Computed values

ordered SrSe$_{0.75}$S$_{0.25}$ (No. 166)
functional: r²SCAN+rVV10
bulk modulus: 48 GPa

HfTiAl (No. 194)
functional: r²SCAN
formation energy: -0.3 eV per atom

PrInO$_{3}$ (No. 62)
functional: r²SCAN
density: 7.28 g/cm³
energy above competing phases: -30 meV/atom

CdSnSbP (No. 9)
functional: G0W0 with spin-orbit coupling
calculated band gap: 0.4 eV

α-SrGe(PO$_{4}$)$_{2}$
functional: HSE06
calculated band gap: 6.5 eV

Ba2MgCu2 (Immm), (011) surface
functional: r²SCAN
remark: on (011), nearest to Cu and Mg
barrier to splitting adsorbed CO2 in r2SCAN: 0.61 eV
transition-state energy for splitting CO2 in r2SCAN: -2.07 eV
energy of CO2's fragments side by side in r2SCAN: -3.17 eV

Ba3Sc4O9 (R-3m)
functional: DD-r²SCANH with spin-orbit coupling
calculated band gap: 5.8 eV

NiTi2O5 (Cmcm)
functional: r²SCAN
elongation of the equilibrium shape: 1.04
flatness of the equilibrium shape: 1.16
share of the equilibrium shape on its main form of face: 46 %
mean surface energy of the equilibrium shape: 0.851 J/m²
formation energy of a 5 nm particle: -2.679 eV per atom
sphericity of the equilibrium shape: 0.87

(013) Cs$_{2}$AgNbS$_{4}$ surface (No. 70)
functional: r²SCAN+rVV10
surface energy: 0.3 J/m²

TiRhGe (Pnma), (100) surface
functional: r²SCAN
work function: 3.3 eV

In2SbAs (P-4m2), Fe on In's site
functional: the study of a defect (r²SCAN+rVV10, against HSE06's band edges)
defect's formation energy in mid-gap, under the growth that favours it: 1.14 eV

Sc2Mn3Ir (C2/m), (31-1) surface
functional: r²SCAN
work function: 3.7 eV

ordered MgTe$_{0.25}$Se$_{0.75}$ (No. 160)
functional: r²SCAN
formation energy: -1.3 eV per atom

CaPbO$_{3}$ (No. 2)
functional: r²SCAN
bulk modulus: 101 GPa

(100) Fe$_{3}$Co$_{4}$Ga surface (No. 123)
functional: r²SCAN
remark: on the FeCo side of (100), with the saddle 0.01 eV below the gas
barrier to splitting gaseous H2O in r2SCAN: 0.00 eV

epsilon-VO(PO$_{4}$) (No. 9), Ti-on-vanadium substitution
functional: r²SCAN, against HSE06's band edges
defect's donor level, below the conduction-band bottom: 2.30 eV